Simulation summary

r2SCAN+rVV10 gives BCl3 adsorbed on Si-CH3-terminated a-SiO2 (4.1 Si-CH3 nm⁻²) (coverage 0.69 per nm², reacted: split into BCH3Cl2 (with CH3 from the surface, unbound) and Cl (on Si), 1 B-Cl bond opened) (remark: not checked against measurements; one small patch, and a learned potential made the glass; other products may be lower) a reactive adsorption energy from the gas (negative if exothermic) of -0.73 eV.
r2SCAN+rVV10 gives acetylacetone (enol) adsorbed on Si(100)-(2×1), with one H on each dimer atom (coverage 0.85 per nm², reacted: C5H9O2 (with H from the surface, on Si)) (remark: not checked against measurements; other products may be lower) a reactive adsorption energy from the gas (negative if exothermic) of -1.13 eV.
HSE06-D3//r2SCAN+rVV10 predicts that InMe3 adsorbed on bare α-Al2O3(0001) (coverage 0.73 per nm², reacted: split into InCH3 (on O) and 2 × CH3 (on Al), 2 In-C bonds opened) (remark: not checked against measurements; other products may be lower) has a reactive adsorption energy from the gas (negative if exothermic) of -3.38 eV.
HSE06-D3//r2SCAN+rVV10 predicts that ClF3 adsorbed on hydroxylated monoclinic HfO2(-111), with 2.3 terminal OH and 2.3 bridging OH per nm² (coverage 0.76 per nm², reacted: split into F2Cl (on Hf) and F (on Hf), 1 Cl-F bond opened) (remark: not checked against measurements; other products may be lower) has a reactive adsorption energy from the gas (negative if exothermic) of -3.06 eV.